First-principles data

r2SCAN meta-GGA gives a Zn atom (bonded to 5 O; to 4 O without the defect; 3.38 Å from the defect) at interstitial H (charge -1; as a hydroxyl; nearest metals Zn at 2.2 Å, Zn at 2.3 Å, In at 2.5 Å, Zn at 2.7 Å and Zn at 2.9 Å) in non-crystalline In–Ga–Zn oxide with [In]:[Ga]:[Zn] = 1:1:4 (remark: such values missed their lab check; a learned potential made the glass; metals trap two of the electrons, and in HSE06 such forms are almost never as stable as charge +1; includes a lasting rearrangement of the glass) a C_Q (e²qQ/h) of ⁶⁷Zn of -12.2 MHz and an EFG asymmetry parameter η of 0.86.
r2SCAN meta-GGA gives a Zn atom (bonded to 4 O at 1.89 to 2.07 Å) in amorphous-phase InGaZnO₄ (melt-quench model no. 4, without defects) (remark: such values missed their lab check; a learned potential made the glass) a C_Q (e²qQ/h) of ⁶⁷Zn of -19.4 MHz and an EFG asymmetry parameter η of 0.43.
HSE06 on r2SCAN geometries predicts that a Zn atom (bonded to 4 O; 2.68 Å from the defect) at an O vacancy (charge +2; the missing O was bonded to 4 Zn; nearest metals Zn at 2.4 Å, Zn at 2.5 Å, Zn at 2.5 Å, Zn at 2.7 Å and Zn at 3.6 Å) in amorphous Ga-Zn-O with Ga:Zn = 1:5 (remark: such values missed their lab check; a learned potential made the glass) has a C_Q (e²qQ/h) of ⁶⁷Zn of 37.1 MHz.
LAK on r2SCAN geometries predicts that a Zn atom (bonded to 3 O at 1.90 to 2.00 Å) in non-crystalline In–Ga–Zn oxide with [In]:[Ga]:[Zn] = 2:2:1 (melt-quench model no. 7, without defects) (remark: such values missed their lab check; a learned potential made the glass) has a C_Q (e²qQ/h) of ⁶⁷Zn of 40.1 MHz.
LAK on r2SCAN geometries predicts that a Zn atom (bonded to 4 O at 1.89 to 2.02 Å) in non-crystalline In–Ga–Zn oxide with [In]:[Ga]:[Zn] = 3:1:2 (melt-quench model no. 1, without defects) (remark: such values missed their lab check; a learned potential made the glass) has a C_Q (e²qQ/h) of ⁶⁷Zn of 18.3 MHz.
r2SCAN meta-GGA predicts that a Zn atom (bonded to 4 O; 2.94 Å from the defect) at an O vacancy (charge +2; the missing O was bonded to 4 Zn; nearest metals Zn at 1.9 Å, Zn at 2.0 Å, Zn at 2.1 Å, Zn at 2.5 Å and Zn at 2.9 Å) in amorphous In-Zn-O with In:Zn = 1:5 (remark: such values missed their lab check; a learned potential made the glass) has a C_Q (e²qQ/h) of ⁶⁷Zn of 17.3 MHz and an EFG asymmetry parameter η of 0.38.
r2SCAN meta-GGA predicts that a Zn atom (bonded to 5 O; to 4 O without the defect; 3.00 Å from the defect) at an O vacancy (charge 0; the missing O was bonded to 2 Ga and 1 Zn; nearest metals Ga at 1.3 Å, Ga at 1.3 Å, Zn at 3.0 Å, Zn at 3.0 Å and Zn at 3.5 Å) in non-crystalline In–Ga–Zn oxide with [In]:[Ga]:[Zn] = 1:3:6 (remark: such values missed their lab check; a learned potential made the glass; includes a lasting rearrangement of the glass) has a C_Q (e²qQ/h) of ⁶⁷Zn of 17.8 MHz and an EFG asymmetry parameter η of 0.33.
r2SCAN meta-GGA gives a Zn atom (bonded to 5 O; to 4 O without the defect; 1.87 Å from the defect) at an O vacancy (charge +2; the missing O was bonded to 2 Ga and 1 Zn; nearest metals Zn at 1.9 Å, Ga at 2.2 Å, Zn at 2.5 Å, Zn at 2.6 Å and Ga at 2.9 Å) in amorphous In-Ga-Zn oxide (In:Ga:Zn = 1:1:2) (remark: such values missed their lab check; a learned potential made the glass; includes a lasting rearrangement of the glass) a C_Q (e²qQ/h) of ⁶⁷Zn of 16.6 MHz and an EFG asymmetry parameter η of 0.85.
LAK on r2SCAN geometries predicts that a Zn atom (bonded to 4 O; 3.10 Å from the defect) at an O vacancy holding one H (charge +1; as H on metal; the missing O was bonded to 2 Ga and 2 Zn; nearest metals Zn at 1.8 Å, Zn at 2.0 Å, Ga at 2.5 Å, Zn at 3.0 Å and Ga at 3.0 Å) in amorphous Ga-Zn-O with Ga:Zn = 1:1 (remark: such values missed their lab check; a learned potential made the glass) has a C_Q (e²qQ/h) of ⁶⁷Zn of -22.3 MHz.
LAK on r2SCAN geometries gives a Zn atom (bonded to 4 O; 3.56 Å from the defect) at an O vacancy holding two H (charge +2; as one H on metal and a hydroxyl; the missing O was bonded to 4 In and 1 Zn; nearest metals Zn at 2.0 Å, In at 2.3 Å, In at 2.6 Å, In at 2.7 Å and In at 2.8 Å) in amorphous In-Zn-O with In:Zn = 5:1 (remark: such values missed their lab check; a learned potential made the glass) a C_Q (e²qQ/h) of ⁶⁷Zn of 18.8 MHz.
HSE06 on r2SCAN geometries gives a Zn atom (bonded to 3 O at 1.91 to 1.95 Å) in amorphous In-Zn-O with In:Zn = 1:3 (melt-quench model no. 3, without defects) (remark: such values missed their lab check; a learned potential made the glass) a C_Q (e²qQ/h) of ⁶⁷Zn of 46.3 MHz.
r2SCAN with semicore states predicts that a Zn atom (bonded to 4 O at 1.89 to 2.05 Å) in non-crystalline In–Ga–Zn oxide with [In]:[Ga]:[Zn] = 2:1:1 (melt-quench model no. 6, without defects) (remark: such values missed their lab check; a learned potential made the glass) has a C_Q (e²qQ/h) of ⁶⁷Zn of 29.3 MHz.
HSE06 on r2SCAN geometries predicts that a Zn atom (bonded to 4 O; 3.75 Å from the defect) at interstitial H (charge -1; as H on metal; nearest metals Zn at 1.7 Å, Ga at 1.7 Å, Zn at 2.8 Å, Zn at 2.9 Å and Ga at 3.1 Å) in amorphous In-Ga-Zn oxide (In:Ga:Zn = 5:1:3) (remark: such values missed their lab check; a learned potential made the glass; usually not the lowest form at this charge; includes a lasting rearrangement of the glass) has a C_Q (e²qQ/h) of ⁶⁷Zn of 24.9 MHz.
LAK on r2SCAN geometries gives a Zn atom (bonded to 4 O; 3.93 Å from the defect) at interstitial H (charge -1; as H on metal; nearest metals Zn at 1.5 Å, Zn at 1.9 Å, Zn at 2.3 Å, In at 2.7 Å and Zn at 3.3 Å) in non-crystalline In–Ga–Zn oxide with [In]:[Ga]:[Zn] = 2:1:2 (remark: such values missed their lab check; a learned potential made the glass; usually not the lowest form at this charge; includes a lasting rearrangement of the glass) a C_Q (e²qQ/h) of ⁶⁷Zn of -10.9 MHz.
HSE06 on r2SCAN geometries gives a Zn atom (bonded to 4 O at 1.92 to 2.08 Å) in non-crystalline In–Ga–Zn oxide with [In]:[Ga]:[Zn] = 4:2:3 (melt-quench model no. 1, without defects) (remark: such values missed their lab check; a learned potential made the glass; the sign means little, as η is near 1) a C_Q (e²qQ/h) of ⁶⁷Zn of 20.8 MHz.
HSE06 on r2SCAN geometries gives a Zn atom (bonded to 4 O; to 5 O without the defect; 2.23 Å from the defect) at an O vacancy (charge 0; the missing O was bonded to 1 Ga and 2 Zn; nearest metals Zn at 1.4 Å, Ga at 1.5 Å, Zn at 2.2 Å, Ga at 3.2 Å and Ga at 3.5 Å) in amorphous Ga-Zn-O with Ga:Zn = 1:2 (remark: such values missed their lab check; a learned potential made the glass) a C_Q (e²qQ/h) of ⁶⁷Zn of 47.4 MHz.